Calculated properties

Compound & Space group & System & Method & Configurational energy relative to the ordered P3m1 structure containing 50% unlike pairs [meV atom⁻¹] \\
\hline
TiSi$_3$O$_8$ & P$\bar{6}$m2, No. 187 & P$\bar{6}$m2 ordering, 50% unlike pairs & MACE-MPA-0+D3(BJ) (machine-learned potential) & 0.645 \\